First-principles data

Task: estimate the PET-OMat-S (machine-learned potential) result for Ti substituting for Hf in HfMo2 in Fd-3m (1 in 8).
Answer: substitution energy 0.55 eV

Task: estimate the PET-OMat-S (machine-learned potential) result for Pb on the Al site (PbAl) in ZnAl in R-3m (substituted fraction x = 1/16).
Answer: substitution energy 1.24 eV

Task: estimate the PBE+D3(BJ) result for Sb on the W site (SbW) in WMoS4 in P-6m2 (substituted fraction x = 1/4).
Answer: substitution energy 5.45 eV

Q: What does r²SCAN give for Au on the Ag site (AuAg) in Na3AgIn2 in Fd-3m (substituted fraction x = 1/4)?
A: The substitution energy is -0.66 eV.

Task: estimate the GGA-PBE result for Cd on the Al site (CdAl) in TiNb4AlC2 in P-6m2 (substituted fraction x = 1/4) (remark: doubtful: it includes the strain energy of another functional's geometry).
Answer: substitution energy 1.21 eV

Q: What does r²SCAN give for As substituting for S in rhombohedral Cr2S3 in R-3 (1 in 18)?
A: The substitution energy is 2.02 eV.

Q: What does MACE-MPA-0 (machine-learned potential) give for In on the Ge site (InGe) in a sheet of Al2PbGeI2 (substituted fraction x = 1/4)?
A: The substitution energy is -0.03 eV.

Task: estimate the r2SCAN+rVV10 result for vanadium on the Ti site in HfTiH4 in R-3m (substituted fraction x = 1/4) (remark: doubtful: it includes the strain energy of another functional's geometry).
Answer: substitution energy 1.26 eV

Task: estimate the DFT-LDA result for Zn on the Ga site (ZnGa) (next to 3 As and 1 P) in In6Ga2PAs7 in Pm (substituted fraction x = 1/4) (remark: doubtful: it includes the strain energy of another functional's geometry).
Answer: substitution energy 0.69 eV

Q: What does PBE+D3 give for B substituting for Si (site 1 of 2) in 4H-SiC in P63mc (1 in 16) (remark: doubtful: it includes the strain energy of another functional's geometry)?
A: The substitution energy is 2.39 eV.

Q: What does r2SCAN+rVV10 give for Ti on the Fe site (TiFe) in rhombohedral BiFeO3 in R3c (substituted fraction x = 1/6) (remark: doubtful: it includes the strain energy of another functional's geometry)?
A: The substitution energy is -4.12 eV.

Task: estimate the GGA-PBEsol result for Mg on the Al site (MgAl) (next to 3 As and 1 P) in Al2PAs in R3m (substituted fraction x = 1/14).
Answer: substitution energy 1.06 eV

Task: estimate the GGA-PBE result for Bi substituting for Mg (next to 2 P and 2 Se) in Mg4P2Se in P4/mmm (1 in 16).
Answer: substitution energy 0.81 eV

Task: estimate the DFT-LDA result for Si substituting for As in Ag3AsS4 in P-43m (1 in 4) (remark: doubtful: it includes the strain energy of another functional's geometry).
Answer: substitution energy -2.15 eV

Q: What does r2SCAN+SOC give for Sb on the Si site (SbSi) (next to 1 Mo, 5 Pt and 2 Si) in MoPt2Si3 in Pmc2_1 (substituted fraction x = 1/12) (remark: doubtful: it includes the strain energy of another functional's geometry)?
A: The substitution energy is 1.66 eV.

Q: What does GGA-PBEsol give for Al on the Ni site (AlNi) in CoNi3Si8 in Pm-3m (substituted fraction x = 1/6)?
A: The substitution energy is 3.36 eV.

Q: What does GGA-PBE give for Cr on the W site (CrW) in W2MoSi6 in Fmmm (substituted fraction x = 1/6)?
A: The substitution energy is 0.16 eV.

Q: What does r²SCAN give for Hf on the Nb site (HfNb) in TaNbC in P3m1 (substituted fraction x = 1/9)?
A: The substitution energy is -0.25 eV.

Q: What does r²SCAN give for In on the Rh site (InRh) (site 1 of 2) in Rh3IrO8 in C2/m (substituted fraction x = 1/6) (remark: doubtful: it includes the strain energy of another functional's geometry)?
A: The substitution energy is -0.89 eV.

Task: estimate the GGA-PBEsol result for Ge on the Ta site (GeTa) in Ta2O5 in Cmmm (+0.8% biaxial strain in the (001) plane, 1/12 doping).
Answer: substitution energy 6.45 eV

Q: What does PET-MAD-S 1.6 (machine-learned potential) give for N on the C site (NC) (next to 4 Hf and 2 Ti) in Hf3TiC4 in Pm-3m (substituted fraction x = 1/16)?
A: The substitution energy is -2.31 eV.

Q: What does GGA-PBEsol give for Si on the As site (SiAs) in wurtzite AlAs (substituted fraction x = 1/24)?
A: The substitution energy is 2.11 eV.

Task: estimate the DFT-LDA result for As on the Ge site (AsGe) in PbSiGe2 in P-4m2 (substituted fraction x = 1/16).
Answer: substitution energy 0.30 eV

Task: estimate the GGA-PBE result for Br substituting for Se (next to 3 Mo) in WMo2S4Se2 in P3m1 (1 in 8) (remark: doubtful: it includes the strain energy of another functional's geometry).
Answer: substitution energy 1.26 eV